When Sr4Au3Bi (I4/mmm, no. 139) is calculated with r²SCAN, the resistivity–mean free path product along the worst axis is 25.8 ×10⁻¹⁶ Ω m².

We ran r²SCAN on LaCuIn2 (I4/mmm, no. 139) and found that its resistivity–mean free path product along the worst axis is 25.7 ×10⁻¹⁶ Ω m².

We ran r²SCAN on BaNiIrP2 (I-4m2, no. 119) and found that its resistivity–mean free path product along the worst axis is 27.5 ×10⁻¹⁶ Ω m².

When La5Al2Bi (I4/mcm, no. 140) is calculated with r²SCAN, the resistivity–mean free path product along the worst axis is 48.3 ×10⁻¹⁶ Ω m² and the degree of transport spin polarisation is -3 %.

When NdCo2Ge2 (I4/mmm, no. 139) is calculated with r²SCAN, the resistivity–mean free path product along the worst axis is 19.4 ×10⁻¹⁶ Ω m².

When SrPd8Ga4 (I4/mmm, no. 139) is calculated with r²SCAN, the resistivity–mean free path product along the worst axis is 17.4 ×10⁻¹⁶ Ω m².

We ran r²SCAN on YMg2Ga6 (P6/mmm, no. 191) and found that its resistivity–mean free path product along the worst axis is 13.8 ×10⁻¹⁶ Ω m².

We ran r²SCAN+rVV10 on AuSnSe (Pnma) and found that its resistivity–mean free path product along the worst axis is 62.0 ×10⁻¹⁶ Ω m².